Simulation summary

Cs2MoC2O4S5 (Pna21) by r2SCAN+SOC => spin splitting ΔEVB 0.00 meV, conduction-band spin splitting 5 meV